{"formula": "low-density a-InGaZnO4 model with ρ = 5.53 g·cm⁻³", "case": "O atom (of a hydroxyl; neighbours In at 2.20 Å (which has 4 O), In at 2.38 Å (6 O), In at 2.50 Å (5 O); H at 0.982 Å; 0.98 Å from the defect) at interstitial H (charge -1; as a hydroxyl; nearest metals Ga at 2.4 Å, In at 2.6 Å, In at 2.8 Å, Ga at 2.8 Å and In at 2.8 Å)", "xc": "HSE06 ΔSCF on r2SCAN geometries", "remark": "a learned potential made the glass; the structure isn't a minimum in HSE06; metals trap two of the electrons, and in HSE06 such forms are almost never as stable as charge +1; includes a lasting rearrangement of the glass; without the cell's charged background, about 0.2 eV higher per unit of positive charge", "O 1s BE shift vs. mean O BE of the defect-free film [eV]": 0.53}